compound, space group, system, theory, "calculated direct gap Eg,dir [eV]"
ScGaN₂, "R3̄m, No. 166", on the lattice of ScInN2, PBEsol+SOC, 1.518